Relaxed structures from a DFT study of these cases:
- Co(CO)3(NO) adsorbed on a full inhibitor layer of (dimethylamino)trimethylsilane (bound by SiMe3(NMe2) + H* → SiC3H9* + C2H7N; 2.8 per nm²) on amorphous SiO2 with 4.1 OH per nm²
- the reaction Co(CO)3(NO) → Co(CO)2(NO)* + CO at a full inhibitor layer of (dimethylamino)trimethylsilane (bound by SiMe3(NMe2) + H* → SiC3H9* + C2H7N; 2.8 per nm²) on amorphous SiO2 with 4.1 OH per nm²
- Co(CO)3(NO) adsorbed on a full inhibitor layer of (dimethylamino)trimethylsilane (bound by SiMe3(NMe2) + H* → SiC3H9* + C2H7N; 2.8 per nm²), less one molecule per cell, on amorphous SiO2 with 4.1 OH per nm²
- the reaction Co(CO)3(NO) → Co(CO)2(NO)* + CO at a full inhibitor layer of (dimethylamino)trimethylsilane (bound by SiMe3(NMe2) + H* → SiC3H9* + C2H7N; 2.8 per nm²), less one molecule per cell, on amorphous SiO2 with 4.1 OH per nm²

They can include metastable forms and reference structures, such as a clean host or a free molecule. Learned potentials proposed many of the starting structures, and made any amorphous part.

A slab (C15CoH44NO64Si33), relaxed in r2SCAN+rVV10 with the first 34 atoms held:
158
Lattice="12.0481 0 0 -0.1842 12.0409 0 0 0 30" pbc="T T F"
H 6.495 8.504 6
H 1.397 2.37 6.221
H 5.891 4.253 6.189
H 11.44 11.547 6.235
O 0.269 11.591 6.618
O 0.771 2.226 6.933
O 8.161 3.645 7.092
H 10.633 4.226 7.212
Si 6.606 3.958 7.436
Si 6.571 8.685 7.449
Si 0.771 0.764 7.654
O 7.192 10.182 7.744
H 2.94 4.14 7.884
Si 9.444 3.98 8.027
O 5.941 2.668 8.148
O 7.549 7.546 8.092
O 5.076 8.57 8.086
O 2.237 0.405 8.21
O 6.488 5.182 8.481
O 9.145 0.083 8.704
O 11.695 0.874 8.784
O 9.067 5.368 8.81
O 3.884 10.753 8.875
O 9.703 2.679 8.951
Si 7.654 6.183 8.968
Si 7.948 10.878 9.001
Si 3.326 0.06 9.346
Si 10.2 1.178 9.301
Si 4.285 9.267 9.312
O 8.806 9.659 9.647
O 2.968 8.441 9.835
O 6.863 11.426 10.101
O 5.329 9.28 10.562
O 2.308 11.819 10.685
Si 3.005 4.301 9.327
O 3 5.896 9.464
O 4.467 1.166 9.662
Si 5.352 2.521 9.654
O 4.373 3.75 9.986
O 1.798 3.586 10.142
O 7.301 6.454 10.516
Si 2.839 7.022 10.581
O 6.543 2.645 10.748
O 10.336 1.104 10.909
Si 9.214 9.5 11.218
O 1.396 6.769 11.29
O 10.682 10.051 11.543
O 11.748 3.266 11.559
O 4.134 7.03 11.577
O 9.041 3.197 11.736
Si 1.316 3.309 11.666
O 9.024 7.978 11.696
Si 7.11 11.49 11.718
Si 10.448 2.381 11.916
Si 7.694 7.085 11.936
Si 4.983 8.389 11.908
Si 7.598 2.477 11.957
Si 2.006 0.286 12.135
O 7.898 0.894 12.067
O 8.194 10.378 12.097
O 1.991 1.922 12.212
O 0.315 11.853 12.397
O 6.424 7.959 12.517
O 1.738 4.564 12.634
Si 1.182 6.098 12.766
O 5.906 11.24 12.775
O 4.022 9.248 12.87
Si 11.377 10.671 12.868
O 8.031 5.976 13.043
O 2.753 11.596 13.247
O 10.671 1.9 13.43
O 7.047 2.903 13.42
O 11.754 6.038 13.442
O 0.197 9.425 13.441
O 1.936 7.206 13.694
Si 3.38 10.266 13.947
O 10.323 11.366 13.912
Si 1.145 8.48 14.363
Si 5.923 11.358 14.418
Si 10.173 0.821 14.525
H 4.224 3.503 14.555
Si 8.358 6.206 14.625
H 5.108 5.03 14.692
O 6.045 0.885 14.788
O 8.618 1.193 14.827
Si 7.212 1.995 14.769
H 1.511 2.225 14.763
O 9.744 7.048 14.762
H 6.688 7.681 14.754
Si 11.262 6.529 14.938
O 2.332 9.442 14.865
O 4.533 10.737 14.958
O 7.135 10.59 15.131
H 1.083 11.449 15.214
C 4.527 4.291 15.251
O 7.131 7.025 15.302
O 8.646 4.843 15.403
O 0.142 7.796 15.434
H 3.62 4.787 15.605
H 0.682 3.439 15.733
H 7.951 4.224 15.694
C 1.273 2.524 15.788
O 10.922 1.013 15.927
O 6.94 2.96 16.041
O 11.412 5.363 16.025
H 9.513 8.984 16.146
H 2.22 2.753 16.279
C 1.044 11.583 16.293
H 10.014 10.646 16.478
Si 0.37 1.138 16.634
Si 5.511 3.616 16.676
Si 7.576 10.404 16.744
H 0.517 10.723 16.713
H 2.075 11.559 16.655
O 3.259 7.322 16.822
C 9.338 9.848 16.787
H 4.313 1.453 16.961
H 6.624 8.155 17.235
H 5.384 9.408 17.231
H 10.078 2.938 17.294
H 8.324 0.722 17.363
H 6.615 5.731 17.352
C 6.41 9.181 17.529
H 6.594 0.403 17.566
C 4.595 2.29 17.603
Si 11.074 5.207 17.65
C 2.938 7.982 17.695
C 7.407 12.014 17.669
H 8.888 4.119 17.82
H 9.29 6.925 17.808
H 9.599 9.573 17.812
C 6.043 4.949 17.853
H 3.683 2.709 18.038
C 9.914 3.784 17.962
H 10.886 7.648 18.013
H 1.244 4.156 18.096
H 5.16 5.421 18.294
C 10.277 6.776 18.254
H 5.195 1.901 18.428
H 1.27 5.897 18.382
C 0.183 1.316 18.477
C 0.672 4.991 18.504
H 6.468 9.251 18.619
H 6.643 4.541 18.671
H 7.561 11.814 18.733
H 11.506 0.584 18.844
H 11.921 2.3 18.818
H 1.146 1.086 18.944
H 10.008 3.429 18.992
Co 2.423 8.955 19.105
C 3.525 10.353 19.071
O 4.194 11.278 19.07
N 0.851 9.391 19.236
H 10.147 6.745 19.34
O 11.813 9.752 19.371
H 0.543 4.821 19.576
C 3.062 7.958 20.435
O 3.447 7.314 21.295

A slab (C15CoH44NO64Si33), relaxed in r2SCAN+rVV10 with the first 34 atoms held:
158
Lattice="12.0481 0 0 -0.1842 12.0409 0 0 0 30" pbc="T T F"
H 6.495 8.504 6
H 1.397 2.37 6.221
H 5.891 4.253 6.189
H 11.44 11.547 6.236
O 0.269 11.591 6.618
O 0.771 2.226 6.933
O 8.161 3.645 7.092
H 10.633 4.226 7.212
Si 6.606 3.958 7.436
Si 6.571 8.685 7.449
Si 0.771 0.764 7.654
O 7.192 10.182 7.744
H 2.94 4.14 7.884
Si 9.444 3.98 8.027
O 5.941 2.668 8.148
O 7.549 7.546 8.092
O 5.076 8.57 8.086
O 2.237 0.405 8.21
O 6.488 5.182 8.481
O 9.145 0.083 8.704
O 11.695 0.874 8.784
O 9.067 5.368 8.81
O 3.884 10.753 8.875
O 9.703 2.679 8.951
Si 7.654 6.183 8.968
Si 7.948 10.878 9.001
Si 3.326 0.06 9.346
Si 10.2 1.178 9.301
Si 4.285 9.267 9.312
O 8.806 9.659 9.647
O 2.968 8.441 9.835
O 6.863 11.426 10.101
O 5.329 9.28 10.562
O 2.308 11.819 10.685
Si 3.007 4.298 9.328
O 3.025 5.895 9.453
O 4.472 1.161 9.662
Si 5.357 2.517 9.658
O 4.371 3.74 9.99
O 1.792 3.605 10.15
O 7.298 6.458 10.514
Si 2.856 7.018 10.57
O 6.546 2.644 10.758
O 10.336 1.099 10.91
Si 9.21 9.492 11.214
O 1.413 6.767 11.272
O 10.681 10.051 11.509
O 11.747 3.254 11.585
O 4.144 7.029 11.574
Si 1.315 3.314 11.675
O 9.022 7.972 11.703
Si 7.107 11.481 11.719
O 9.047 3.178 11.77
Si 10.453 2.358 11.941
Si 7.69 7.08 11.94
Si 4.982 8.393 11.912
Si 7.598 2.467 11.974
Si 2.001 0.295 12.128
O 7.894 0.882 12.073
O 8.193 10.37 12.097
O 1.995 1.927 12.21
O 0.311 11.854 12.386
O 6.423 7.959 12.523
O 1.74 4.569 12.643
Si 1.192 6.108 12.747
Si 11.386 10.655 12.834
O 5.902 11.227 12.774
O 4.008 9.241 12.875
O 8.015 5.955 13.036
O 2.756 11.606 13.232
O 10.686 1.852 13.45
O 7.047 2.879 13.442
O 11.741 6.077 13.365
O 0.208 9.402 13.377
O 1.946 7.207 13.692
Si 3.362 10.275 13.939
O 10.329 11.313 13.9
Si 1.14 8.482 14.34
Si 5.912 11.335 14.418
Si 10.181 0.761 14.533
Si 8.35 6.151 14.622
H 6.673 7.605 14.735
O 6.056 0.858 14.806
O 8.629 1.15 14.827
Si 7.229 1.962 14.785
H 4.131 3.183 14.756
H 4.903 4.774 14.751
O 9.736 6.988 14.757
Si 11.269 6.515 14.881
O 2.283 9.494 14.858
H 1.897 0.914 14.989
O 4.51 10.74 14.953
O 7.104 10.539 15.135
O 7.123 6.973 15.306
C 4.421 4.027 15.387
O 8.65 4.785 15.388
O 0.113 7.802 15.387
H 1.31 2.467 15.576
H 7.962 4.18 15.722
H 3.504 4.472 15.784
O 10.917 0.888 15.949
C 1.624 1.467 15.889
O 11.52 5.319 15.914
H 0.062 10.308 15.98
O 6.974 2.91 16.075
H 9.809 9.92 16.201
H 2.529 1.566 16.488
H 9.013 8.393 16.537
Si 0.26 0.597 16.805
Si 5.548 3.503 16.771
Si 7.448 10.284 16.761
C 9.082 9.431 16.851
C 0.34 10.803 16.908
H 5.972 8.299 17.033
H 1.385 10.561 17.118
O 2.814 7.676 17.202
H 4.614 1.253 17.266
H 6.51 5.741 17.268
H 8.595 0.465 17.37
H 10.179 3.031 17.397
H 5.114 9.803 17.395
H 1.476 3.654 17.534
C 6.065 9.279 17.503
H 6.838 0.471 17.553
Si 11.511 5.13 17.565
H 11.768 10.371 17.695
C 7.551 11.906 17.674
C 4.8 2.171 17.828
C 6.051 4.935 17.841
H 1.898 5.349 17.765
H 9.201 4.413 17.878
H 9.468 9.461 17.873
C 10.167 3.927 18.02
C 1.179 4.573 18.041
H 11.823 7.554 18.035
H 3.845 2.516 18.236
H 10.131 7.089 18.201
C 2.748 8.152 18.236
H 5.165 5.344 18.336
C 11.157 6.764 18.389
C 0.064 1.173 18.563
H 6.747 4.616 18.621
H 6.246 9.123 18.571
H 5.446 1.925 18.673
H 0.045 2.25 18.699
H 7.653 11.692 18.743
H 11.198 0.756 18.995
H 0.907 0.776 19.14
H 10.241 3.62 19.067
H 1.262 4.407 19.118
H 11.279 6.673 19.472
O 3.996 11.432 19.565
C 3.485 10.417 19.676
Co 2.709 8.828 19.888
C 1.006 9.295 20.139
O -0.073 9.606 20.343
N 3.369 7.854 21.024
O 3.84 7.162 21.816

A slab (C15CoH44NO64Si33), relaxed in r2SCAN+rVV10 with the first 34 atoms held:
158
Lattice="12.0481 0 0 -0.1842 12.0409 0 0 0 30" pbc="T T F"
H 6.495 8.504 6
H 1.397 2.37 6.221
H 5.891 4.253 6.189
H 11.44 11.547 6.235
O 0.269 11.591 6.618
O 0.771 2.226 6.933
O 8.161 3.645 7.092
H 10.633 4.226 7.212
Si 6.606 3.958 7.436
Si 6.571 8.685 7.449
Si 0.771 0.764 7.654
O 7.192 10.182 7.744
H 2.94 4.14 7.884
Si 9.444 3.98 8.027
O 5.941 2.668 8.148
O 7.549 7.546 8.092
O 5.076 8.57 8.086
O 2.237 0.405 8.21
O 6.488 5.182 8.481
O 9.145 0.083 8.704
O 11.695 0.874 8.784
O 9.067 5.368 8.81
O 3.884 10.753 8.875
O 9.703 2.679 8.951
Si 7.654 6.183 8.968
Si 7.948 10.878 9.001
Si 3.326 0.06 9.346
Si 10.2 1.178 9.301
Si 4.285 9.267 9.312
O 8.806 9.659 9.647
O 2.968 8.441 9.835
O 6.863 11.426 10.101
O 5.329 9.28 10.562
O 2.308 11.819 10.685
Si 3.007 4.298 9.328
O 3.024 5.895 9.452
O 4.472 1.161 9.662
Si 5.357 2.517 9.658
O 4.371 3.741 9.99
O 1.792 3.604 10.15
O 7.299 6.458 10.515
Si 2.855 7.017 10.57
O 6.546 2.644 10.758
O 10.336 1.1 10.91
Si 9.211 9.493 11.214
O 1.413 6.767 11.272
O 10.681 10.053 11.51
O 11.747 3.255 11.584
O 4.145 7.028 11.573
Si 1.315 3.314 11.675
O 9.023 7.973 11.703
Si 7.108 11.481 11.718
O 9.045 3.179 11.77
Si 10.452 2.36 11.939
Si 7.691 7.08 11.94
Si 4.983 8.392 11.911
Si 7.596 2.467 11.974
Si 2.003 0.294 12.129
O 7.893 0.883 12.073
O 8.193 10.371 12.097
O 1.993 1.927 12.211
O 0.314 11.851 12.389
O 6.422 7.958 12.524
O 1.74 4.569 12.642
Si 1.192 6.108 12.748
Si 11.384 10.655 12.836
O 5.902 11.225 12.773
O 4.008 9.239 12.874
O 8.017 5.956 13.036
O 2.76 11.607 13.232
O 10.685 1.854 13.448
O 7.044 2.878 13.442
O 11.742 6.077 13.367
O 0.202 9.399 13.382
O 1.947 7.209 13.69
Si 3.363 10.274 13.938
O 10.329 11.315 13.901
Si 1.139 8.482 14.341
Si 5.914 11.333 14.417
Si 10.18 0.765 14.532
Si 8.351 6.147 14.623
H 6.664 7.59 14.733
O 6.056 0.855 14.806
O 8.628 1.153 14.825
Si 7.226 1.962 14.785
H 4.12 3.159 14.769
H 4.879 4.757 14.769
O 9.738 6.985 14.761
Si 11.271 6.512 14.885
O 2.281 9.496 14.857
H 1.898 0.904 14.988
O 4.514 10.735 14.953
O 7.11 10.538 15.131
O 7.122 6.966 15.307
C 4.405 4.003 15.403
O 8.649 4.779 15.386
O 0.117 7.797 15.391
H 1.326 2.46 15.583
H 7.959 4.179 15.723
H 3.485 4.439 15.804
O 10.917 0.898 15.947
C 1.629 1.455 15.891
O 11.521 5.315 15.916
H 0.03 10.312 15.964
O 6.969 2.907 16.076
H 9.806 9.841 16.159
H 2.535 1.542 16.492
H 8.984 8.352 16.594
Si 0.256 0.593 16.802
Si 5.541 3.485 16.78
C 9.082 9.405 16.848
Si 7.459 10.281 16.754
C 0.319 10.797 16.894
H 5.979 8.305 17.02
O 2.991 7.606 17.11
H 1.359 10.541 17.101
H 4.628 1.224 17.276
H 6.473 5.735 17.27
H 8.636 0.445 17.369
H 10.186 3.017 17.394
H 5.123 9.809 17.388
H 6.878 0.481 17.539
H 1.487 3.659 17.532
C 6.073 9.282 17.496
Si 11.511 5.121 17.567
H 11.744 10.366 17.68
C 7.581 11.901 17.668
C 4.809 2.142 17.839
C 6.036 4.92 17.849
H 1.896 5.355 17.77
H 9.204 4.396 17.874
H 9.489 9.48 17.86
C 10.171 3.913 18.018
C 1.183 4.574 18.042
H 11.81 7.545 18.037
C 2.815 8.13 18.108
H 10.122 7.069 18.222
H 3.854 2.48 18.252
H 5.15 5.314 18.357
C 11.152 6.751 18.396
C 0.065 1.168 18.561
H 6.747 4.613 18.619
H 6.254 9.12 18.563
H 5.461 1.901 18.68
H 0.07 2.245 18.697
H 7.67 11.686 18.737
H 11.185 0.774 18.986
H 0.894 0.751 19.143
H 10.244 3.605 19.064
H 1.267 4.405 19.119
H 11.287 6.657 19.478
Co 2.516 8.901 19.691
C 3.566 10.34 19.671
O 4.208 11.284 19.68
N 0.955 9.23 20.057
O -0.136 9.498 20.308
C 3.399 7.79 20.769
O 3.949 7.07 21.464

A slab (C12H44O60Si33), relaxed in r2SCAN+rVV10 with the first 34 atoms held:
149
Lattice="12.0481 0 0 -0.1842 12.0409 0 0 0 27.5" pbc="T T F"
H 6.495 8.504 6
H 1.397 2.37 6.221
H 5.891 4.253 6.189
H 11.44 11.547 6.235
O 0.269 11.591 6.618
O 0.771 2.226 6.933
O 8.161 3.645 7.092
H 10.633 4.226 7.212
Si 6.606 3.958 7.436
Si 6.571 8.685 7.449
Si 0.771 0.764 7.654
O 7.192 10.182 7.743
H 2.94 4.14 7.884
Si 9.444 3.98 8.027
O 5.941 2.668 8.148
O 7.549 7.546 8.092
O 5.076 8.57 8.086
O 2.237 0.405 8.21
O 6.488 5.182 8.481
O 9.145 0.083 8.704
O 11.695 0.874 8.784
O 9.067 5.368 8.81
O 3.884 10.753 8.875
O 9.703 2.679 8.951
Si 7.654 6.183 8.968
Si 7.948 10.878 9
Si 3.326 0.06 9.347
Si 10.2 1.178 9.301
Si 4.285 9.267 9.312
O 8.806 9.659 9.647
O 2.968 8.441 9.835
O 6.863 11.426 10.101
O 5.329 9.28 10.562
O 2.308 11.819 10.685
Si 3.009 4.298 9.328
O 3.027 5.894 9.453
O 4.472 1.161 9.663
Si 5.357 2.517 9.658
O 4.372 3.74 9.992
O 1.793 3.605 10.15
O 7.297 6.457 10.514
Si 2.856 7.017 10.569
O 6.547 2.643 10.758
O 10.334 1.098 10.91
Si 9.208 9.49 11.215
O 1.412 6.767 11.268
O 10.68 10.046 11.511
O 11.748 3.25 11.583
O 4.143 7.03 11.575
Si 1.316 3.313 11.675
O 9.019 7.971 11.704
Si 7.107 11.481 11.718
O 9.048 3.179 11.769
Si 10.453 2.356 11.94
Si 7.686 7.08 11.941
Si 4.98 8.394 11.912
Si 7.599 2.467 11.973
Si 1.998 0.294 12.127
O 7.893 0.882 12.075
O 8.193 10.371 12.097
O 1.997 1.927 12.212
O 0.304 11.861 12.375
O 6.42 7.962 12.523
O 1.734 4.57 12.643
Si 1.186 6.108 12.742
Si 11.386 10.659 12.831
O 5.899 11.227 12.771
O 4.006 9.241 12.876
O 8.004 5.956 13.039
O 2.741 11.597 13.237
O 7.052 2.882 13.443
O 11.733 6.084 13.355
O 0.221 9.413 13.373
O 10.686 1.854 13.45
O 1.941 7.204 13.69
Si 3.358 10.271 13.943
O 10.331 11.314 13.898
Si 1.138 8.483 14.337
Si 5.908 11.338 14.414
Si 10.184 0.761 14.533
Si 8.34 6.157 14.625
H 4.139 3.155 14.748
O 9.727 6.995 14.749
H 6.675 7.625 14.748
O 6.055 0.861 14.8
O 8.632 1.149 14.828
Si 7.232 1.961 14.783
H 4.885 4.758 14.765
H 1.886 0.961 14.947
Si 11.26 6.522 14.87
O 2.291 9.477 14.869
O 4.508 10.744 14.953
O 7.1 10.544 15.134
O 7.116 6.981 15.313
C 4.411 3.997 15.39
O 8.64 4.795 15.398
O 0.106 7.806 15.379
H 1.277 2.502 15.546
H 7.954 4.186 15.727
H 3.484 4.422 15.784
O 10.923 0.886 15.949
C 1.616 1.508 15.852
O 11.507 5.326 15.903
H 0.083 10.308 16.036
O 6.973 2.904 16.076
H 9.828 10.015 16.227
H 2.53 1.624 16.435
H 9.063 8.452 16.46
Si 0.279 0.625 16.795
Si 5.54 3.478 16.773
C 9.101 9.473 16.833
Si 7.456 10.304 16.759
C 0.377 10.836 16.941
H 5.934 8.354 17.002
H 1.425 10.605 17.141
H 4.608 1.22 17.26
H 6.481 5.719 17.277
H 8.626 0.474 17.368
H 10.228 3.015 17.376
H 6.867 0.509 17.53
H 1.548 3.819 17.507
C 6.091 9.296 17.528
H 5.147 9.846 17.534
Si 11.489 5.159 17.557
C 7.569 11.93 17.665
C 4.794 2.136 17.825
H 1.849 5.535 17.792
H 11.824 10.427 17.756
H 9.212 4.363 17.873
C 6.034 4.905 17.85
H 9.469 9.454 17.862
C 10.192 3.904 18.008
C 1.186 4.701 18.039
H 10.021 7.064 18.135
H 11.705 7.591 18.058
H 3.839 2.484 18.23
H 5.153 5.305 18.359
C 11.048 6.776 18.369
C 0.107 1.248 18.539
H 0.153 2.328 18.645
H 6.743 4.587 18.619
H 6.348 9.057 18.564
H 5.439 1.894 18.672
H 7.656 11.717 18.735
H 11.216 0.901 18.978
H 0.922 0.817 19.128
H 10.279 3.59 19.05
H 1.277 4.512 19.112
H 11.12 6.675 19.456

A slab (C12H44O60Si33), relaxed in r2SCAN+rVV10 with the first 34 atoms held:
149
Lattice="12.0481 0 0 -0.1842 12.0409 0 0 0 27.5" pbc="T T F"
H 6.495 8.504 6
H 1.397 2.37 6.221
H 5.891 4.253 6.189
H 11.44 11.547 6.235
O 0.269 11.591 6.618
O 0.771 2.226 6.933
O 8.161 3.645 7.092
H 10.633 4.226 7.212
Si 6.606 3.958 7.436
Si 6.571 8.685 7.449
Si 0.771 0.764 7.654
O 7.192 10.182 7.743
H 2.94 4.14 7.884
Si 9.444 3.98 8.027
O 5.941 2.668 8.148
O 7.549 7.546 8.092
O 5.076 8.57 8.086
O 2.237 0.405 8.21
O 6.488 5.182 8.481
O 9.145 0.083 8.704
O 11.695 0.874 8.784
O 9.067 5.368 8.81
O 3.884 10.753 8.875
O 9.703 2.679 8.951
Si 7.654 6.183 8.968
Si 7.948 10.878 9
Si 3.326 0.06 9.347
Si 10.2 1.178 9.301
Si 4.285 9.267 9.312
O 8.806 9.659 9.647
O 2.968 8.441 9.835
O 6.863 11.426 10.101
O 5.329 9.28 10.562
O 2.308 11.819 10.685
Si 3.006 4.3 9.327
O 3.005 5.896 9.461
O 4.467 1.165 9.662
Si 5.352 2.521 9.654
O 4.373 3.749 9.986
O 1.798 3.589 10.143
O 7.299 6.453 10.515
Si 2.841 7.021 10.579
O 6.543 2.647 10.748
O 10.333 1.102 10.909
Si 9.211 9.497 11.218
O 1.397 6.768 11.284
O 10.682 10.042 11.541
O 11.748 3.26 11.561
O 4.135 7.031 11.577
O 9.042 3.196 11.74
Si 1.316 3.307 11.667
O 9.019 7.975 11.698
Si 7.11 11.491 11.718
Si 10.448 2.377 11.919
Si 7.689 7.084 11.937
Si 4.981 8.392 11.908
Si 7.598 2.479 11.958
Si 2 0.285 12.134
O 7.896 0.895 12.068
O 8.195 10.38 12.096
O 1.993 1.921 12.211
O 0.303 11.861 12.382
O 6.422 7.962 12.517
O 1.735 4.563 12.635
Si 1.178 6.097 12.758
O 5.905 11.241 12.774
O 4.019 9.251 12.868
Si 11.38 10.671 12.861
O 8.017 5.973 13.046
O 2.731 11.588 13.254
O 10.672 1.895 13.434
O 7.048 2.906 13.422
O 11.743 6.047 13.418
O 0.217 9.435 13.429
O 1.933 7.199 13.693
O 10.325 11.359 13.909
Si 3.374 10.263 13.95
Si 1.146 8.478 14.359
Si 5.915 11.362 14.417
Si 10.172 0.813 14.526
H 4.204 3.513 14.603
Si 8.346 6.21 14.627
H 5.102 5.031 14.738
H 6.7 7.706 14.738
O 6.039 0.89 14.784
O 8.615 1.185 14.82
Si 7.213 1.993 14.768
H 1.526 2.114 14.757
O 9.736 7.046 14.751
Si 11.255 6.532 14.917
O 2.341 9.424 14.872
O 4.524 10.747 14.954
O 7.123 10.596 15.138
C 4.526 4.292 15.301
O 7.126 7.048 15.299
H 1.003 11.31 15.318
O 8.631 4.854 15.417
O 0.127 7.802 15.416
H 0.714 3.364 15.694
H 7.944 4.225 15.702
H 3.626 4.79 15.674
C 1.292 2.441 15.774
O 10.912 0.995 15.933
O 6.949 2.952 16.046
O 11.423 5.362 15.997
H 9.423 8.873 16.206
H 2.241 2.67 16.261
H 9.973 10.537 16.394
C 0.991 11.509 16.388
Si 0.356 1.098 16.655
Si 5.53 3.602 16.705
H 2.029 11.489 16.728
C 9.29 9.783 16.789
Si 7.549 10.403 16.754
H 0.459 10.686 16.871
H 4.35 1.43 16.986
H 6.287 8.278 17.09
H 10.113 2.981 17.332
H 8.432 0.687 17.372
H 6.638 5.717 17.378
H 6.684 0.476 17.549
H 5.321 9.693 17.534
C 4.622 2.268 17.632
Si 11.164 5.23 17.638
C 6.324 9.258 17.563
C 7.467 12.027 17.669
H 8.959 4.204 17.841
H 9.586 9.577 17.821
C 6.076 4.929 17.882
H 9.439 6.997 17.853
C 9.976 3.842 17.988
H 1.326 4.129 17.995
H 3.704 2.68 18.061
H 11.056 7.673 18.09
H 1.412 5.877 18.222
H 5.199 5.395 18.339
C 10.422 6.807 18.291
C 0.799 4.99 18.407
C 0.154 1.347 18.488
H 5.224 1.887 18.46
H 6.593 9.115 18.613
H 6.69 4.519 18.687
H 7.593 11.82 18.737
H 11.964 2.362 18.793
H 11.417 0.686 18.865
H 1.088 1.058 18.979
H 10.063 3.501 19.023
H 10.289 6.73 19.374
H 0.725 4.856 19.489

A slab (C14CoH44NO63Si33), relaxed in r2SCAN+rVV10 with the first 34 atoms held:
156
Lattice="12.0481 0 0 -0.1842 12.0409 0 0 0 30" pbc="T T F"
H 6.495 8.504 6
H 1.397 2.37 6.221
H 5.891 4.253 6.189
H 11.44 11.547 6.235
O 0.269 11.591 6.618
O 0.771 2.226 6.933
O 8.161 3.645 7.092
H 10.633 4.226 7.212
Si 6.606 3.958 7.436
Si 6.571 8.685 7.449
Si 0.771 0.764 7.654
O 7.192 10.182 7.744
H 2.94 4.14 7.884
Si 9.444 3.98 8.027
O 5.941 2.668 8.148
O 7.549 7.546 8.092
O 5.076 8.57 8.086
O 2.237 0.405 8.21
O 6.488 5.182 8.481
O 9.145 0.083 8.704
O 11.695 0.874 8.784
O 9.067 5.368 8.81
O 3.884 10.753 8.875
O 9.703 2.679 8.951
Si 7.654 6.183 8.968
Si 7.948 10.878 9.001
Si 3.326 0.06 9.346
Si 10.2 1.178 9.301
Si 4.285 9.267 9.312
O 8.806 9.659 9.647
O 2.968 8.441 9.835
O 6.863 11.426 10.101
O 5.329 9.28 10.562
O 2.308 11.819 10.685
Si 3 4.302 9.329
O 2.965 5.895 9.482
O 4.462 1.171 9.663
Si 5.349 2.526 9.655
O 4.374 3.761 9.98
O 1.802 3.577 10.146
O 7.289 6.465 10.509
Si 2.83 7.028 10.595
O 6.532 2.65 10.758
O 10.331 1.102 10.907
Si 9.224 9.494 11.216
O 1.397 6.801 11.334
O 11.748 3.266 11.547
O 10.7 10.026 11.548
O 4.135 7.03 11.578
O 9.034 3.195 11.725
Si 1.315 3.313 11.67
O 9.019 7.974 11.695
Si 7.117 11.48 11.718
Si 10.444 2.386 11.905
Si 7.68 7.091 11.932
Si 4.977 8.392 11.911
Si 7.594 2.474 11.962
Si 2.01 0.296 12.13
O 7.886 0.889 12.064
O 8.223 10.391 12.095
O 2.004 1.931 12.223
O 0.309 11.883 12.36
O 6.421 7.976 12.517
O 1.724 4.574 12.638
Si 1.172 6.106 12.799
O 5.923 11.19 12.778
O 3.985 9.223 12.88
Si 11.404 10.685 12.85
O 7.998 5.961 13.021
O 2.744 11.572 13.237
O 10.672 1.908 13.415
O 7.066 2.879 13.437
O 0.296 9.477 13.403
O 11.74 6.046 13.47
O 1.927 7.203 13.751
O 10.369 11.368 13.914
Si 3.381 10.263 13.956
Si 1.131 8.491 14.379
Si 5.956 11.308 14.424
Si 10.207 0.826 14.518
H 4.403 3.403 14.5
Si 8.317 6.167 14.608
H 1.523 2.58 14.745
H 5.221 4.959 14.687
O 9.677 7.058 14.729
O 6.08 0.835 14.781
O 8.643 1.138 14.818
Si 7.242 1.951 14.773
Si 11.198 6.566 14.943
H 6.695 7.687 14.883
O 2.338 9.441 14.944
O 4.545 10.715 14.952
H 1.159 11.801 14.951
O 7.15 10.517 15.14
C 4.626 4.206 15.21
O 8.653 4.792 15.344
O 7.068 6.915 15.32
O 0.052 7.866 15.399
H 3.681 4.667 15.495
H 0.533 3.676 15.712
H 7.977 4.177 15.682
C 1.207 2.821 15.763
O 10.969 1.084 15.898
C 1.183 11.869 16.036
O 6.988 2.892 16.061
O 11.342 5.455 16.079
H 9.736 9.157 16.089
H 2.101 3.126 16.31
H 2.228 11.876 16.35
H 0.71 10.973 16.44
Si 0.433 1.328 16.543
H 10.106 10.847 16.468
Si 5.544 3.537 16.684
C 9.49 9.993 16.744
Si 7.678 10.37 16.739
H 4.309 1.385 16.856
C 3.162 7.398 17.119
H 5.734 8.868 17.146
Co 2.728 9.105 17.149
H 10.148 2.89 17.199
O 3.398 6.29 17.31
H 8.197 0.73 17.36
H 6.57 5.662 17.449
C 4.575 2.197 17.537
H 7.249 8.041 17.46
H 6.509 0.242 17.579
H 8.94 6.736 17.629
C 6.735 8.992 17.563
Si 10.897 5.24 17.678
C 7.36 11.953 17.668
H 8.841 3.913 17.76
H 9.767 9.713 17.764
H 3.65 2.623 17.937
C 9.896 3.685 17.899
C 6.104 4.797 17.924
N 3.697 10.174 17.898
C 1.178 9.06 17.966
H 10.384 7.627 18.131
C 9.857 6.679 18.219
H 1.137 4.447 18.255
C 0.326 1.377 18.397
H 5.126 1.774 18.379
H 5.259 5.158 18.51
H 6.82 4.346 18.615
C 0.437 5.186 18.65
H 0.936 6.157 18.622
H 6.622 9.208 18.628
O 0.284 9.037 18.687
O 4.282 10.815 18.67
H 7.544 11.764 18.73
H 11.702 0.593 18.756
H 1.32 1.168 18.806
H -0.009 2.327 18.806
H 10.017 3.296 18.913
H 9.564 6.556 19.266
H 0.244 4.944 19.698
